{"compound": "corundum (Al2O3)", "system": "antimony on the aluminum site (SbAl), neutral, 1e20 defects/cm³, averaged over directions", "method": "HSE06 (partly with r²SCAN force constants) + T-matrix and Boltzmann transport", "remark": "the same calculation in r2SCAN missed its lab check; may not be converged in the phonon mesh", "lattice thermal conductivity κ_L at 300 K in the mass-only approximation for defect scattering [W m-1 K-1]": 28.7, "phonon thermal conductivity at 300 K with defect-induced force-constant changes but no mass difference [W m-1 K-1]": 30.6}
{"compound": "3C-SiC", "space_group": "F-43m", "system": "ruthenium on the silicon site (RuSi), neutral, 1e20 defects/cm³", "method": "PBEsol (partly with r²SCAN force constants) + T-matrix and Boltzmann transport", "remark": "the same calculation in r2SCAN missed its lab check; may not be converged in the phonon mesh; from a small supercell, whose images affect the defect strongly", "lattice thermal conductivity at 300 K with a boundary scattering length of 20 nm [W m-1 K-1]": 30.1, "lattice thermal conductivity at 300 K with a boundary scattering length of 100 nm [W m-1 K-1]": 66.7, "lattice thermal conductivity at 300 K with a boundary scattering length of 1000 nm [W m-1 K-1]": 108}
{"compound": "bixbyite In2O3", "space_group": "Ia-3", "system": "phosphorus on the oxygen site (PO), charge +1, P relaxed off the site, no free-carrier scattering, 1e20 defects/cm³", "method": "PBEsol (partly with r²SCAN force constants) + T-matrix and Boltzmann transport", "remark": "the same calculation in r2SCAN missed its lab check on dopants that give free carriers; the defect's scattering is probably a little low", "phonon thermal conductivity at 300 K with defect-induced force-constant changes but no mass difference [W m-1 K-1]": 9.61}
{"compound": "rutile SnO2", "system": "nitrogen on the oxygen site (NO), charge -1, no free-carrier scattering, 1e20 defects/cm³", "method": "PBEsol (partly with r²SCAN force constants) + T-matrix and Boltzmann transport", "remark": "the same calculation in r2SCAN missed its lab check on dopants that give free carriers; the defect's scattering is probably a little low", "phonon thermal conductivity normal to the c-axis at 300 K [W m-1 K-1]": 31.2, "lattice thermal conductivity along the c axis at 300 K [W m-1 K-1]": 45.9}